r2SCAN meta-GGA run on V12P7 (P-6) finished: reflectance at 450 nm = 55 %, reflectance at 550 nm = 60 %, reflectance at 633 nm = 61 %, reflectance at 650 nm = 61 %
r2SCAN meta-GGA run on Mg2Ni12P7 (P-3) finished: reflectance at 450 nm = 44 %, reflectance at 550 nm = 51 %, reflectance at 633 nm = 52 %, reflectance at 650 nm = 52 %
r2SCAN meta-GGA run on LiSr2Pt4Si3 (P-4m2) finished: reflectance at 450 nm = 46 %, reflectance at 550 nm = 49 %, reflectance at 633 nm = 56 %, reflectance at 650 nm = 57 %
r2SCAN meta-GGA run on Ag4In3 (I4/mmm) finished: reflectance at 450 nm = 78 %, reflectance at 550 nm = 75 %, reflectance at 633 nm = 77 %, reflectance at 650 nm = 77 %
r2SCAN meta-GGA run on Y4MgIn3 (I4/mmm) finished: reflectance at 450 nm = 58 %, reflectance at 550 nm = 56 %, reflectance at 633 nm = 59 %, reflectance at 650 nm = 59 %
r2SCAN meta-GGA run on Sc5Ga4Al (P4/mmm) finished: reflectance at 450 nm = 56 %, reflectance at 550 nm = 58 %, reflectance at 633 nm = 60 %, reflectance at 650 nm = 60 %
r²SCAN+rVV10 run on platinum ditelluride (PtTe2) (P63mc) finished: reflectance at 450 nm = 59 %, reflectance at 550 nm = 52 %, reflectance at 633 nm = 53 %, reflectance at 650 nm = 52 %
r2SCAN meta-GGA run on Ag3Au3In (P63/m) finished: reflectance at 450 nm = 59 %, reflectance at 550 nm = 82 %, reflectance at 633 nm = 86 %, reflectance at 650 nm = 87 %
r2SCAN meta-GGA run on URh6Pb (P4/mmm) finished: reflectance at 450 nm = 61 %, reflectance at 550 nm = 59 %, reflectance at 633 nm = 61 %, reflectance at 650 nm = 61 %
r2SCAN meta-GGA run on Y2IrPdIn4 (Amm2) finished: reflectance at 450 nm = 47 %, reflectance at 550 nm = 49 %, reflectance at 633 nm = 54 %, reflectance at 650 nm = 54 %
r2SCAN meta-GGA run on Sc2AgAl (Fm-3m) finished: reflectance at 450 nm = 44 %, reflectance at 550 nm = 47 %, reflectance at 633 nm = 49 %, reflectance at 650 nm = 50 %
r2SCAN meta-GGA run on La2YCu2 (P4/mbm) finished: reflectance at 450 nm = 50 %, reflectance at 550 nm = 57 %, reflectance at 633 nm = 62 %, reflectance at 650 nm = 65 %
r2SCAN meta-GGA run on HfZnAl4 (Cmmm) finished: reflectance at 450 nm = 68 %, reflectance at 550 nm = 67 %, reflectance at 633 nm = 66 %, reflectance at 650 nm = 66 %
r2SCAN meta-GGA run on Ti5Sn3N (P63/mcm) finished: reflectance at 450 nm = 49 %, reflectance at 550 nm = 47 %, reflectance at 633 nm = 48 %, reflectance at 650 nm = 49 %
r2SCAN meta-GGA run on CaLaCu2 (P63/mmc) finished: reflectance at 450 nm = 45 %, reflectance at 550 nm = 50 %, reflectance at 633 nm = 59 %, reflectance at 650 nm = 60 %
r²SCAN+rVV10 run on La6GeSe2S3 (C2/m) finished: reflectance at 450 nm = 22 %, reflectance at 550 nm = 25 %, reflectance at 633 nm = 30 %, reflectance at 650 nm = 31 %
r2SCAN meta-GGA run on Y3NiAl3Ge2 (P-62m) finished: reflectance at 450 nm = 49 %, reflectance at 550 nm = 48 %, reflectance at 633 nm = 48 %, reflectance at 650 nm = 50 %
r2SCAN meta-GGA run on HoMo3B7 (Pnma) finished: reflectance at 450 nm = 50 %, reflectance at 550 nm = 51 %, reflectance at 633 nm = 52 %, reflectance at 650 nm = 52 %
r2SCAN meta-GGA run on SrMg6In4 (P-6m2) finished: reflectance at 450 nm = 75 %, reflectance at 550 nm = 69 %, reflectance at 633 nm = 70 %, reflectance at 650 nm = 69 %
r2SCAN meta-GGA run on CaUP2 (R-3m) finished: reflectance at 450 nm = 37 %, reflectance at 550 nm = 33 %, reflectance at 633 nm = 39 %, reflectance at 650 nm = 40 %
r2SCAN meta-GGA run on Ti3AuH3 (Pm-3n) finished: reflectance at 450 nm = 52 %, reflectance at 550 nm = 56 %, reflectance at 633 nm = 53 %, reflectance at 650 nm = 54 %
r2SCAN meta-GGA run on ScCo2 (P63/mmc) finished: reflectance at 450 nm = 58 %, reflectance at 550 nm = 60 %, reflectance at 633 nm = 61 %, reflectance at 650 nm = 60 %
r2SCAN meta-GGA run on La2SnSi2 (Cmmm) finished: reflectance at 450 nm = 46 %, reflectance at 550 nm = 57 %, reflectance at 633 nm = 58 %, reflectance at 650 nm = 57 %
r2SCAN meta-GGA run on Li4MgPt2Al (P-4m2) finished: reflectance at 450 nm = 59 %, reflectance at 550 nm = 77 %, reflectance at 633 nm = 78 %, reflectance at 650 nm = 78 %